The (110) surface of CaPtP (Pmc21) (11.5 Å film) was studied in LDA (remark: doubtful: it includes the strain energy of another functional's geometry), where its surface energy equals 1.43 J/m².
Within WC, the (101) surface plane of tetragonal Hf4RhCu (P4/mmm) (12.2 Å thin film) (remark: doubtful: it includes the strain energy of another functional's geometry) is found to have a surface energy of 2.48 J/m².
The (110) surface plane of tetragonal CaLa2Zn (P4mm) (7.7 Å thin film) was studied in rev-vdW-DF2 (remark: doubtful: it includes the strain energy of another functional's geometry), where its surface energy equals 0.79 J/m².
The (110) surface plane of tetragonal TiTa2Ru4Al (P4/mmm) (4.4 Å thin film) was studied in PBEsol, where its surface energy equals 2.52 J/m².
The (110) surface plane of monoclinic Sr2SiO4 (P21/m) (7.7 Å thin film) was studied in SevenNet-l3i5 (machine-learned potential), where its surface energy equals 0.98 J/m².
Within LDA, the (0001) surface plane of trigonal Co2GaGe2 (P-3m1) (9.4 Å thin film) is found to have a surface energy of 1.36 J/m².
Within optB88-vdW, the (110) surface plane of tetragonal Sc5CN4 (I4/m) (10.1 Å thin film) (remark: doubtful: it includes the strain energy of another functional's geometry) is found to have a surface energy of 2.13 J/m².
Within r2SCAN, the (100) surface of ZrTiSi (P4/nmm) (5.6 Å film) is found to have a surface energy of 2.30 J/m².
The (0001) surface plane of hexagonal ZrZn3 (P63/mmc) (6.5 Å thin film) was studied in r2SCAN, where its surface energy equals 1.59 J/m².
Within PET-OMAD-S (machine-learned potential), the (001) surface plane of tetragonal Mg2PdSn2 (I41/amd) (14.7 Å thin film) is found to have a surface energy of 0.70 J/m².
The (010) surface plane of monoclinic Cu2HgSiSeTe3 (Cm) (12.8 Å thin film) was studied in OFR2 (remark: doubtful: it includes the strain energy of another functional's geometry), where its surface energy equals 0.48 J/m².
The (010) surface plane of orthorhombic YIr2B2 (Fddd) (6.9 Å thin film) was studied in SevenNet-0 (machine-learned potential), where its surface energy equals 1.33 J/m².
Within PBEsol, the (110) surface of TaNiAl2 (P4/mmm) (4.0 Å film) is found to have a surface energy of 2.03 J/m².
Within r2SCAN, the (010) surface plane of monoclinic IrSnTe4 (C2/m) (4.1 Å thin film) (remark: doubtful: it includes the strain energy of another functional's geometry) is found to have a surface energy of 0.46 J/m².
Within r2SCAN, the (110) surface of Sr2PtH6 (Cmce) (7.7 Å film) is found to have a surface energy of 0.65 J/m².
The (001) surface plane of tetragonal TaW6 (I4/mmm) (11.1 Å thin film) was studied in PBEsol, where its surface energy equals 4.57 J/m².
Within PET-OMAD-S (machine-learned potential), the (001) surface plane of rock salt YSe (14.2 Å thin film) is found to have a surface energy of 0.49 J/m².
The (0001) surface of Ta4Mo3 (R-3m) (19.6 Å film) was studied in WC (remark: doubtful: it includes the strain energy of another functional's geometry), where its surface energy equals 3.02 J/m².
Within HSE12s, the (11-20) surface plane of rhombohedral LaFe2Si (R3m) (5.9 Å thin film) (remark: doubtful: it includes the strain energy of another functional's geometry) is found to have a surface energy of 1.03 J/m².
The (100) surface plane of orthorhombic Mg5In (Amm2) (9.7 Å thin film) was studied in PBEsol, where its surface energy equals 0.76 J/m².
The (10-10) surface plane of trigonal CoPtCu4 (P-3m1) (9.0 Å thin film) was studied in LDA (remark: doubtful: it includes the strain energy of another functional's geometry), where its surface energy equals 2.37 J/m².
The (100) surface plane of tetragonal CsRbH2Cl4 (I422) (14.3 Å thin film) was studied in HSE06, where its surface energy equals 0.07 J/m².
The (110) surface plane of tetragonal Sc4ZrRh5 (P4/mmm) (6.8 Å thin film) was studied in PBEsol, where its surface energy equals 1.81 J/m².
The (010) surface plane of orthorhombic AgCu5 (Cmmm) (10.9 Å thin film) was studied in PBEsol, where its surface energy equals 1.87 J/m².
Within r2SCAN, the (11-20) surface plane of trigonal RbMgIrCl6 (P312) (12.5 Å thin film) is found to have a surface energy of 0.41 J/m².
Within vdW-DF3-opt1, the (110) surface plane of tetragonal MoIr3Al2 (P4/mmm) (6.1 Å thin film) (remark: doubtful: it includes the strain energy of another functional's geometry) is found to have a surface energy of 2.75 J/m².
The (11-20) surface of CaZnPH (P63mc) (7.9 Å film) was studied in BLYP (remark: doubtful: it includes the strain energy of another functional's geometry), where its surface energy equals 0.62 J/m².
Within EAM (force field), the (110) surface of MgZr2Ti (P4/mmm) (4.3 Å film) is found to have a surface energy of 1.45 J/m².
Within r2SCAN+SOC, the (110) surface of LiTaRuSi (F-43m) (14.8 Å film) is found to have a surface energy of 2.30 J/m².
The (11-20) surface plane of rhombohedral Pd2NiAu (R-3m) (9.6 Å thin film) was studied in HSE06 (remark: doubtful: it includes the strain energy of another functional's geometry), where its surface energy equals 1.47 J/m².
The (11-20) surface of RbCdIrCl6 (P312) (13.0 Å film) was studied in LDA (remark: doubtful: it includes the strain energy of another functional's geometry), where its surface energy equals 0.50 J/m².
Within MS0, the (001) surface plane of tetragonal LaIr4B4 (P42/n) (4.0 Å thin film) (remark: doubtful: it includes the strain energy of another functional's geometry) is found to have a surface energy of 2.15 J/m².